Computed values

crystal, symmetry, system, method, remark, result
NaHf2VF11, C2/m, "Cl substituting for F (site 1 of 5), 1 in 22", PBEsol, -, calculated widest gap near the Fermi level 3.832 eV; calculated gap between filled and empty levels 1.245 eV
C5 Mo1 Ti4, No. 166, "Zr(Ti) (site 1 of 2), x_Zr = 8.33%", r2SCAN+SOC, "doubtful: the cells may differ in a second way, such as a distortion that only some of them made, so their differences needn't come from the stated change", density of states within about 0.4 eV of the Fermi level 0.243 states/eV per atom
Al7P2AsSb4, R3m, "Pb substituting for Al (site 3 of 7), 1 in 28", LC-ωPBE, -, calculated gap between filled and empty levels 0.000 eV
cadmium stannate, No. 55, "Ag(Cd), on 1 of 8 sublattice sites", r2SCAN, -, calculated widest gap near the Fermi level 0.529 eV; calculated gap between filled and empty levels 0.529 eV
Zr4SnSe5Te5, P3m1, "neutral Se vacancy (site 2 of 5), 45-atom cell, from the pure elements", LDA, doubtful: it includes the strain energy of another functional's geometry, defect formation energy 3.02 eV
Ba2SeTe, P4/mmm, "(110) surface, 13.5 Å film", PET-OMat-S (machine-learned potential), -, surface energy 0.24 J/m2
Cs1 N1 O3 Os1, No. 62, "Cl(O) (3-fold site), on 1 of 12 sublattice sites", r2SCAN+D3(BJ)-ATM, -, net spin moment of the cell 1 μB; largest spin moment on one atom 0.311 μB
Ca3 Ge1 N3, No. 148, "V(N)⁰, 28-atom supercell, referenced to the pure elements", r2SCAN, -, defect formation energy 2.10 eV
Sc3InC, R-3m, "B substituting for C, 1 in 7", r2SCAN, -, density of states within about 0.4 eV of the Fermi level 0.414 states/eV per atom
Al4 Mo2 Sc1, No. 139, -, PBEsol, without LO-TO splitting, top optical phonon 427 cm-1
F1 Ni1 O2, No. 20, -, r2SCAN, "doubtful: a missing or small moment may come from starting with too little spin, or none", density of states within about 0.2 eV of the Fermi level 0.513 states/eV per atom
Os1 V1, No. 221, -, r2SCAN, "doubtful: a missing or small moment may come from starting with too little spin, or none", density of states within about 0.4 eV of the Fermi level 1.191 states/eV per atom
In3 La3 Rh2, No. 12, -, PET-OMAD-S (machine-learned potential), without LO-TO splitting, top optical phonon 196 cm-1
O1 S1 Zn2(110) slab, No. 122, 3.5 Å thick layer, HSE06, -, surface energy 0.38 J/m2
Ca3 O5 S1, No. 44, -, r2SCAN, -, bulk modulus 77 GPa
Hf1 La2 Mg1 O6, No. 148, -, HISS, -, calculated smallest direct gap 7.235 eV; hole mass (harmonic mean over directions) 1.032 m_e
Co2 Sc7 Se2, No. 44, "vanadium on the Sc site (next to 3 Se), on 1 of 21 sublattice sites", N12, doubtful: it includes the strain energy of another functional's geometry, substitution energy 1.74 eV
silver cadmium iodide(101) slab, No. 121, 5.7 Å thick layer, PBEsol, -, electron affinity 3.43 eV
Al1 Ga1 Ni8 Sb2 Zr4, No. 12, -, SevenNet-l3i5 (machine-learned potential), -, volume 15.5 Å³/atom
Cl6 Mg1 Mn1 Rb1(100) slab, No. 5, 13.0 Å thick layer, r2SCAN+rVV10, -, net moment 0.44 μB/atom
Hg1 S3 Sn2(100) slab, No. 139, 3.9 Å thick layer, HSE06, -, ionization energy 6.00 eV
F5 Mn1 Sr1, No. 15, "O(F) (site 1 of 3), on 1 of 20 sublattice sites", PBEsol, not the ground state, substitution energy 1.47 eV
Cd2 Mg2 S3 Te1, No. 156, "P(Te), on 1 of 4 sublattice sites", r2SCAN+rVV10, -, substitution energy 1.01 eV
Ag1 Br4 Cs5(110) slab, No. 139, 10.8 Å thick layer, r2SCAN, -, ionization energy 3.62 eV